{"compound": "K₃BP₂(1 1 0) slab", "space_group": "C2/c", "system": "film 18.5 angstroms in thickness", "method": "DFT-HSE06", "computed Eg^dir [eV]": 2.140}
{"compound": "SrGaSiH", "space_group": "P3m1", "system": "(11-20) surface, 4.2 Å film", "method": "DFT-PBEsol", "computed Eg^dir [eV]": 1.049}
{"compound": "B₂NP(1 1 0) slab", "space_group": "Pmc2₁", "system": "film 12.5 angstroms in thickness", "method": "HSE12", "computed Eg^dir [eV]": 2.385}
{"compound": "NiSeS(0 0 1) slab", "space_group": "P2₁3", "system": "film 5.7 angstroms in thickness", "method": "DFT-HSE06", "remark": "doubtful", "computed Eg^dir [eV]": 1.431}